Calculated properties

Calculations on gaseous AlC9H19N2 in the saturated vapor over solid Al2(C7H13N2)2(Me)4 (C7H13N2 has SMILES CC(C)[N-]C1=NCCC1) (crystalline molecular solid, P21/c symmetry, primitive-cell Z = 2) with r²SCAN-D4//rev-vdW-DF2 (remark: the same calculation in rev-vdW-DF2 missed its lab check on differences between like compounds; melting and decomposition are ignored; this method overstates metal-organics' vapor pressures, on average over tenfold) yield a vapor mole fraction y_i at P_sat = 1 Torr of 0.99.
With rev-vdW-DF2, we obtain for gaseous Al2(NEt2)2(tBu)2Cl2 in the saturated vapor over solid Al2(NEt2)2(tBu)2Cl2 (hypothetical molecular crystal built by substitution in the Ga analogue's structure, P-1, 1 f.u. in the primitive cell) (remark: this method missed its lab check on differences between like compounds; melting and decomposition are ignored; this method overstates metal-organics' vapor pressures, on average over tenfold; this functional's sublimation energies depend on the pseudopotentials) a vapor mole fraction y_i at P_sat = 1 Torr of 1.
With r²SCAN-D4//rev-vdW-DF2, we obtain for gaseous Ga2(dmae)2(Me)4 in the saturated vapor over solid Ga2(dmae)2(Me)4 (molecular crystal, space group Pna21, hypothetical packing copied from the In analogue) (remark: the same calculation in rev-vdW-DF2 missed its lab check on differences between like compounds; melting and decomposition are ignored; this method overstates metal-organics' vapor pressures, on average over tenfold) a vapor mole fraction y_i at P_sat = 1 Torr of 0.96.
Calculations on gaseous WC4F6O4 in the saturated vapor over solid W2(O2CCF3)4 (molecules joined by long bonds, space group P-1, 1 formula unit per primitive cell, hypothetical packing copied from the Mo analogue) with r²SCAN+rVV10//rev-vdW-DF2 (remark: the same calculation in rev-vdW-DF2 missed its lab check on differences between like compounds; melting and decomposition are ignored; a very soft mode may overstate the entropy and pressure) yield a vapor mole fraction y_i at P_sat = 1 Torr of 1.4e-27.
With r²SCAN-D4//rev-vdW-DF2, we obtain for gaseous Al2(C2H6NO)2(Et)4 in the saturated vapor over solid Al2(C2H6NO)2(Et)4 (C2H6NO has SMILES NCC[O-]) (crystalline molecular solid, P21/c symmetry, primitive-cell Z = 2) (remark: the same calculation in rev-vdW-DF2 missed its lab check on differences between like compounds; melting and decomposition are ignored; this method overstates metal-organics' vapor pressures, on average over tenfold) a vapor mole fraction y_i at P_sat = 1 Torr of 0.99.
Calculations on gaseous Ga2(C2H4S2)2(Me)2 in the saturated vapor over solid Ga2(C2H4S2)2(Me)2 (C2H4S2 has SMILES [S-]CC[S-]) (molecular crystal, space group P-1, 1 formula unit per primitive cell) with rev-vdW-DF2 (remark: this method missed its lab check on differences between like compounds; melting and decomposition are ignored; this method overstates metal-organics' vapor pressures, on average over tenfold; a free molecule has an imaginary mode; this functional's sublimation energies depend on the pseudopotentials) yield a vapor mole fraction y_i at P_sat = 1 Torr of 0.63.